Calculated properties

According to r2SCAN meta-GGA, the (11-20) surface of LiN3 (R-3m) (4.9 Å film) has a surface energy of 0.23 J/m2.
According to r2SCAN meta-GGA, a (110)-oriented surface of HfMoPdTi (P4mm, #99) (6.8 Å thick) has a surface energy of 2.19 J/m2.